Simulation summary

Q: What does RPA@r2SCAN give for TaW2B6 (tantalum tungsten boride) in R-3m, no. 166 (remark: doubtful: the cell and its end members may not have kept one structure)?
A: The mixing enthalpy with respect to P6/mmm TaB2 and P6/mmm WB2 is -18.05 meV per atom.

Task: estimate the PBEsol result for Ta2WB6 (tantalum tungsten boride) in R-3m, no. 166 (remark: doubtful: the cell and its end members may not have kept one structure).
Answer: mixing enthalpy with respect to P6/mmm TaB2 and P6/mmm WB2 6.472 meV per atom